Computed values

formula  space group  case  theory  remark  result
adsorbed Mo(C6H6)2 on silicon-terminated MoSi2(10-11) (hexagonal polymorph)  -  -  rev-vdW-DF2  this method missed its lab check on binding energies  Gibbs adsorption energy within the harmonic approximation at 200 °C and 10 Pa 0.05 eV; Gibbs adsorption energy within the harmonic approximation at 300 °C and 10 Pa 0.30 eV; Gibbs adsorption energy within the harmonic approximation at 400 °C and 10 Pa 0.54 eV
vapor-phase conversion of GaF3 and AlH(CH3)2 into GaHF2 and Al(CH3)2F by exchange of ligands  -  -  CCSD(T)//ωB97X-D3(BJ)  not checked against measurements  reaction enthalpy ΔHr (298 K) -143.3 kJ/mol
a-InZnO (In:Zn = 1:5)  -  O atom (bonded to 1 In and 3 Zn; 3.54 Å from the defect) at an O vacancy (charge +2; the missing O was bonded to 4 Zn; nearest metals Zn at 2.1 Å, Zn at 2.5 Å, Zn at 2.6 Å, Zn at 2.7 Å and Zn at 3.7 Å)  DFT (r2SCAN)  such values missed their lab check; a learned potential made the glass; includes a lasting rearrangement of the glass  ¹⁷O quadrupole coupling C_Q (eQV_zz/h) 3.45 MHz; EFG asymmetry parameter η 0.21
dissociation of Mo(O)HCl into MoOCl and H in the gas phase  -  -  PBE0-D3(BJ)//ωB97X-D3(BJ)  not checked against measurements  dissociation energy at 0 K 2.81 eV
clean (001) face of TiSi2 in the C54 structure  -  surface Ti atom (bonded to H and 8 Si; 0.1 Å above the adsorbate-free surface's top heavy atom) beside intact adsorbed SiH4, surface coverage 0.64 nm⁻²  r2SCAN on r2SCAN+rVV10 geometries  the thin slab distorts; the surface is metastable, as it has a lower form  atoms-in-molecules (AIM) charge on Ti in the ground state 1.29 e; net Bader charge of the core-ionized titanium atom, core-hole charge included 0.89 e
a-InGaZnO (In:Ga:Zn = 10:1:1)  -  O atom (neighbours In at 2.08 Å (which has 5 O), In at 2.14 Å (6 O), In at 2.25 Å (6 O)), quenched sample no. 4, free of defects, convolved with a 1 eV broadening function, energies calibrated on the observed peak of ZnO  LAK with a full core hole on r2SCAN geometries  such values missed their lab check; a learned potential made the glass  oxygen K-edge photoabsorption onset (defined by σ reaching 0.25 Mb) 530.47 eV; center of mass of the O K-edge XAS spectrum between 528 and 548 eV 538.27 eV; energy position of peak 1 of 2 in the O K-edge X-ray absorption near-edge structure 532.1 eV; E_peak (O K-edge XAS, 2nd of 2 peaks) 538.7 eV
the reaction SiH2Cl2* → SiH2Cl* + Cl* on Co/Si-terminated CoSi(100) precovered with 8.5 Cl per nm²  -  1.17 nm² cell  r2SCAN+rVV10//rev-vdW-DF2  not checked against measurements; the surface itself rearranges; it may split as it lands; the layer rearranges into a higher form than its reference, and a lower one may exist; the slab's lower magnetic state isn't used  ΔEr (each adsorbed species calculated separately) 1.59 eV
a-InGaZnO (In:Ga:Zn = 1:2:1)  -  O atom (bonded to 1 In and 2 Zn; 3.04 Å from the defect) at an O vacancy (charge +2; the missing O was bonded to 1 Ga and 3 Zn; nearest metals Zn at 2.2 Å, Zn at 2.4 Å, Ga at 2.7 Å, Zn at 2.9 Å and In at 3.5 Å)  HSE06 on r2SCAN geometries  such values missed their lab check; a learned potential made the glass  ¹⁷O quadrupole coupling C_Q (eQV_zz/h) 4.40 MHz
diamond cubic Si  -  substitutional Rh, net charge +1 e  DFT (r2SCAN)  such values missed their lab check; one k-point can split like atoms by about 0.3 eV; the frozen core may make Si's shifts 10 to 20% too large  initial-state Si 2p core-level binding-energy shift relative to the perfect crystal, averaged over 4 atoms 2.3 Å from the defect center 0.46 eV; initial-state Si 2p core-level binding-energy shift relative to the perfect crystal, averaged over 9 atoms 3.8 Å from the defect center 0.28 eV; initial-state Si 2p core-level binding-energy shift relative to the perfect crystal, averaged over 2 atoms 3.9 Å from the defect center 0.27 eV
amorphous In-Ga-Zn oxide (In:Ga:Zn = 1:1:4)  -  Zn atom (bonded to 4 O; 3.64 Å from the defect) at an O vacancy (charge +2; the missing O was bonded to 2 Ga and 1 Zn; nearest metals Zn at 2.6 Å, Ga at 3.0 Å, Zn at 3.1 Å, Ga at 3.1 Å and In at 3.1 Å)  DFT (r2SCAN)  such values missed their lab check; a learned potential made the glass; includes a lasting rearrangement of the glass; the sign means little, as η is near 1  C_Q(⁶⁷Zn) -16.4 MHz; EFG asymmetry parameter η 0.97
wurtzite GaN with Mg on 8.33% of the cation sites and Ti on 8.33% of the cation sites  -  stress-free, one quasi-random Ga40Mg4Ti4N48 cell  DFT (r2SCAN)  not checked against measurements  piezoelectrically stiffened longitudinal sound velocity along the c axis 7.86 km/s
[Ti(C9H6NO)(OH)3(H2O)](aq)  -  octahedral, singlet, ligand bound by 1 phenolic O and 1 ring N; ligand, in any protonation state: 8-hydroxyquinolinate  ωB97M-V/SMD//B3LYP-D4 with 12 explicit outer waters  -  net intrinsic atomic orbital charge of the outer-sphere water molecules 0.05 e
gas-phase reaction TaF4(NEt2) → TaF4(NHEt) + C2H4  -  -  r2SCAN-D4//PBE0-D3(BJ)  not checked against measurements  ΔrH(298 K) 81.1 kJ/mol
amorphous AlF3  -  reaction AlI* + F* + HI(g) → AlI2* + HF(g) at a top Al atom (originally bonded to 5 F), 1.39 nm² cell  r2SCAN+rVV10  not checked against measurements; one site of one small amorphous model  reaction energy of ligand uptake 0.70 eV
amorphous HfO2 film surface with an areal OH density of 6.7/nm²  -  reaction O-H* + HfCp2Me2 → O-Hf(C5H5)Me2* + CpH (HfCp2Me2 = bis(cyclopentadienyl)dimethylhafnium) at a full inhibitor layer of butanethiol (bound by BuSH + OH* → C4H9S* + H2O; 3.3 per nm²), simulation cell cross-section 1.19 nm²  ωB97M-V//r2SCAN+rVV10  not checked against measurements; a surface atom is drawn up, over an unknown barrier; an unconfirmed saddle; one patch of a glass that a learned potential made  transition-state energy referenced to the reactants at infinite separation 2.28 eV; activation energy from the adsorbed state 3.15 eV; ΔETS, inhibited minus uninhibited surface, each at its best site 2.24 eV
isolated neutral Zn–Te diatomic system  -  lowest electronic state found, head-on collision, vs. center-of-mass energy  scalar-relativistic Hartree-Fock  not checked against measurements  r_min at 1 eV 2.120 Å; r_min at 3 eV 1.911 Å; r_min at 10 eV 1.649 Å; r_min at 30 eV 1.389 Å; r_min at 100 eV 1.112 Å; r_min at 300 eV 0.884 Å
amorphous InGaZnO4 of low density (5.53 g/cm³)  -  O atom (bonded to 3 In and 1 Zn; 3.40 Å from the defect) at interstitial H (charge -1; as a hydroxyl; nearest metals Zn at 2.3 Å, In at 2.5 Å, In at 2.6 Å, In at 3.0 Å and Ga at 3.5 Å)  DFT (r2SCAN)  not checked against measurements; a learned potential made the glass; metals trap two of the electrons, and in HSE06 such forms are almost never as stable as charge +1; includes a lasting rearrangement of the glass; without the cell's charged background, about 0.2 eV higher per unit of positive charge; with the core hole its sign may differ  initial-state O 1s core-level shift (CLS) from the mean O binding energy in the defect-free film -0.49 eV; O 1s binding energy shift in the initial-state approximation, relative to the same atom without the defect -0.13 eV
amorphous Ga-Zn oxide (Ga:Zn = 5:1)  -  Ga atom (bonded to 4 O; 3.34 Å from the defect) at an O vacancy (charge +2; the missing O was bonded to 2 Ga and 2 Zn; nearest metals Ga at 2.2 Å, Ga at 2.4 Å, Zn at 2.5 Å, Zn at 2.7 Å and Ga at 3.0 Å)  DFT (r2SCAN)  such values missed their lab check; a learned potential made the glass; includes a lasting rearrangement of the glass  nuclear quadrupole coupling constant C_Q of ⁷¹Ga 15.2 MHz; EFG asymmetry parameter η 0.66
PtAl2  Fm-3m  C trapped at a vacancy of Pt  DFT (r2SCAN)  not checked against measurements; a lower, broken-up form of the interstitial isn't counted  log10 of the vacancy-to-host-atom ratio at which half of the carbon is trapped at 100 °C -38.3; log10 of the vacancy-to-host-atom ratio at which half of the carbon is trapped at 400 °C -21.7; log10 of the vacancy-to-host-atom ratio at which half of the carbon is trapped at 800 °C -14.0
RuAl  Pm-3m  (110)[001] shear at a constant hydrostatic pressure of 8 GPa, other stress components relaxed, stress and strain relative to the hydrostatic state  DFT (r2SCAN)  run without spin, though a magnetic state lies lower at the highest stress  length of the most stretched Ru–Al bond at 17.5% shear strain 2.829 Å
a-InGaZnO (In:Ga:Zn = 1:3:6)  -  O atom (bonded to 2 Ga and 1 Zn; 3.81 Å from the defect) at an O vacancy holding one H (charge -1; as H on metal; the missing O was bonded to 2 Ga and 2 Zn; nearest metals Ga at 1.3 Å, Zn at 1.8 Å, Zn at 2.0 Å, Zn at 3.1 Å and Ga at 3.6 Å)  HSE06 on r2SCAN geometries  such values missed their lab check; a learned potential made the glass; metals trap two of the electrons, and in HSE06 such forms are almost never as stable as charge +1; includes a lasting rearrangement of the glass  ¹⁷O quadrupole coupling C_Q (eQV_zz/h) 4.54 MHz
isolated neutral Rb–Tc diatomic system  -  unrestricted formalism, lowest electronic state obtained  scalar-relativistic r2SCAN  the basis may hold a barely bound electron too tightly  2M_S at R = 0.35 Å 2
loss of one Cl atom from adsorbed SiCl3N(CH3)2 to the surface, forming SiCl2N(CH3)2* and Cl*, on Si-terminated NbSi2(10-12)  -  -  RPBE//rev-vdW-DF2  not checked against measurements  ΔEr (each adsorbed species calculated separately) -1.10 eV
gaseous Zn(SiMe3)2  -  -  PBE0-D3(BJ)  -  d(Zn-Si), centre to ligand 2.398 Å; IAO atomic charge at the Zn centre 0.89 e; q_Bader(Zn), central atom 0.22 e